First-principles data

| crystal | symmetry | system | method | calculated maximum gap around the Fermi energy [eV] | calculated ε(lowest unoccupied) − ε(highest occupied) [eV] | experimental value |
|---|---|---|---|---|---|---|
| Ga2SSe2 | I41md | Ge substituting for Ga, 1 in 12 | LDA | 0.622 | 0.000 | - |
| AlGa3BAs5 | Cm, no. 8 | - | sX-LDA | 1.071 | 1.071 | - |
| stibnite Sb2S3 | - | Sb-site Co (Co_Sb) (5-fold site), sublattice concentration 1/16 | rVV10 | 0.619 | 0.619 | undoped Sb2S3 (orthorhombic, Pnma): band gap 1.7 eV (300 K) |
| SrAl4O7 | C2/c | Sb substituting for Al (site 2 of 2), 1 in 16 | BEEF-vdW | 3.397 | 3.397 | SrAl4O7 (C2/c): optical gap 5.11 eV (powder, doped with 15% Dy3+, combustion synthesis, UV absorption) |